Q: What does DFT (r2SCAN) give for Na2PdH2 (space group I4/mmm)?
A: The density is 3.63 g/cc, the decomposition energy ΔE$_{d}$ (compound minus competing phases) is -37 meV/atom, the atomization energy per atom is 2.51 eV/atom and the DOS at E$_{F}$ is 0.07 per eV per atom.